compound	space group	case	theory	remark	result
Ag₂TcBr₆	-	two-dimensional (2D) nanosheet	r²SCAN+D3(BJ)	-	N(E) within ~0.4 eV of EF 0.849 states/eV per atom
ordered Si₀.₅Sn₀.₃₇₅Ge₀.₁₂₅	P4̄3m, No. 215	Ga_Si, 6.25% Ga-doped	r2SCAN	-	N(E) within ~0.4 eV of EF 0.157 states/eV per atom
Zr₄AuGe	P4/mcc, No. 124	Si_Ge, 1 out of 4	BEEF-vdW	-	N(E) within ~0.4 eV of EF 0.991 states/eV per atom
Co3Rh5Zn4B4	P1	-	HSE06	-	N(E) within ~0.4 eV of EF 0.293 states/eV per atom
Mg₂Sc₂Ag₃Zn	P4̄m2, No. 115	Cd_Mg, 25% Cd-doped	MN15-L	-	N(E) within ~0.4 eV of EF 0.547 states/eV per atom
ScPtPd₂	P4/mmm, No. 123	neutral Pt_Pd, 32-site supercell	PBEsol	-	N(E) within ~0.4 eV of EF 0.711 states/eV per atom
CaNiCN	P4/nmm	O substituting for N, 1 in 8	PBEsol	-	N(E) within ~0.4 eV of EF 0.314 states/eV per atom
Au₇Ag₅	C2/m, No. 12	-	TM	doubtful	N(E) within ~0.4 eV of EF 0.256 states/eV per atom
V₂GaC	P6₃/mmc, No. 194	Ge_Ga, 1 out of 8	PBEsol	-	N(E) within ~0.4 eV of EF 0.572 states/eV per atom
HfTiBi	Pnma, No. 62	-	r²SCAN+SOC	-	N(E) within ~0.4 eV of EF 0.733 states/eV per atom
Ti5NbAl2C4	P3m1	neutral Al vacancy (next to 6 Al and 6 Ti), 48-atom cell	PBEsol	-	N(E) within ~0.4 eV of EF 0.410 states/eV per atom
Ca₂Pd₂CuGe₃	Pm, No. 6	-	r²SCAN+D3(BJ)	-	N(E) within ~0.4 eV of EF 0.512 states/eV per atom
Zr₆RuInSi	P6̄, No. 174	-	PBEsol	-	N(E) within ~0.4 eV of EF 1.049 states/eV per atom; Hill-averaged shear modulus GH 48.93 GPa; aggregate Young's modulus Y (VRH) 129.1 GPa; ω_max(Γ) of the simulation cell 305.4 1/cm; mixing energy relative to Zr₆RuSi₂ and Zr₆RuIn₂ in the P6̄2m structure -9.434 meV per atom; isotropic Poisson ratio (VRH) 0.319
Hf₅TiSn₂Ge	Amm2, No. 38	-	vdW-DF2	-	N(E) within ~0.4 eV of EF 0.607 states/eV per atom
Sc₄RuCo	I422, No. 97	-	PBEsol	-	N(E) within ~0.4 eV of EF 1.024 states/eV per atom
LaSc2NO2	P-3m1	neutral C interstitial, 54-atom cell	r²SCAN+SOC	-	N(E) within ~0.4 eV of EF 0.214 states/eV per atom
BaCu₂InSeS₃	Cm, No. 8	-	r2SCAN	-	N(E) within ~0.4 eV of EF 0.339 states/eV per atom; mixing energy relative to BaCu₂InS₄ and BaCu₂InSe₄ in the I4̄2m structure 5.020 meV per atom
Co₃NiAs₃S₅	R3, No. 146	-	LDA	-	N(E) within ~0.4 eV of EF 0.542 states/eV per atom
α-elemental chromium	-	Co_Cr, 3.12% Co-doped	PBEsol	-	N(E) within ~0.4 eV of EF 0.776 states/eV per atom; electron spin polarization in an energy window around EF 5.99 %; total magnetic moment per cell 2.153 μB; highest spin moment of any atom 1.003 μB
La₂CuZn₄Al₃	P4̄m2, No. 115	neutral La_Zn (site 3 of 3), 30-site supercell	vdW-DF2	-	N(E) within ~0.4 eV of EF 0.484 states/eV per atom
ordered W₀.₅Mo₀.₅Ge₀.₂₅Si₁.₇₅	P4mm, No. 99	neutral Ge_Mo (next to 10 Si), 48-site supercell	r2SCAN	-	N(E) within ~0.4 eV of EF 0.190 states/eV per atom
RuIr₆Ni	P4/mmm, No. 123	-	optPBE-vdW	-	N(E) within ~0.4 eV of EF 1.067 states/eV per atom
FeSi	Pm-3m	Os substituting for Fe, 3.12% Os	r2SCAN	doubtful	N(E) within ~0.4 eV of EF 0.393 states/eV per atom
TiNbMo₂	P4/mmm, No. 123	-	AM05	-	N(E) within ~0.4 eV of EF 1.177 states/eV per atom
Nb4AlC3	P63/mmc	Cd substituting for Nb (3-fold site), 4.17% Cd	r2SCAN	-	N(E) within ~0.4 eV of EF 0.286 states/eV per atom
NiGaSn	F-43m	-	OFR2	-	N(E) within ~0.4 eV of EF 0.356 states/eV per atom
Hf2Mo4CN5	C2	neutral Hf vacancy, 36-atom cell	r²SCAN+SOC	-	N(E) within ~0.4 eV of EF 0.324 states/eV per atom
Sr₄Mg₄GaSn₃	Pm, No. 6	-	SCAN+rVV10	-	N(E) within ~0.4 eV of EF 0.313 states/eV per atom
Ca₆Mg₂N	Fm3̄m, No. 225	-	HSE06	-	N(E) within ~0.4 eV of EF 0.635 states/eV per atom
ordered Hf₁.₅Zr₁.₅CN₂	P3m1, No. 156	neutral Vac_Zr (site 3 of 3), 36-site supercell	r²SCAN+SOC	-	N(E) within ~0.4 eV of EF 0.225 states/eV per atom
Ba₂PdAu₃Zn₄	P4̄m2, No. 115	neutral Vac_Au (5-fold site), 30-site supercell	HSEsol	-	N(E) within ~0.4 eV of EF 0.372 states/eV per atom
HfAu₅	C2/m, No. 12	neutral Vac_Au (site 3 of 3), 36-site supercell	PBEsol	-	N(E) within ~0.4 eV of EF 0.447 states/eV per atom